When the ZrSe₂ monolayer supported on a polar α-In₂Se₃-like Al₂Se₃ monolayer (cells: 1×1 on 1×1, strained to fit: polar layer, polar-layer dipole: from away (initial) to toward ZrSe₂ (final)) is calculated with rev-vdW-DF2 with spin-orbit coupling (remark: not checked against measurements; rough, as the gap is nearly or fully closed), the change in conduction band offset (ZrSe₂ CBM minus polar-layer CBM) is -1.308 eV and the average ESP shift at ZrSe₂ sites relative to polar-layer sites is 1.331 V.